{"compound": "rhombohedral CsKH₆SnO₆", "space_group": "R3", "system": "+2% biaxial strain in the (0001) plane", "method": "r2SCAN", "theoretical band gap [eV]": 4.26}
{"compound": "tetragonal HfZrO₄", "space_group": "P4̄m2", "system": "on the lattice of HfTiO4", "method": "vdW-DF", "hole conductivity effective mass (directional harmonic mean) [m_e]": 1.006}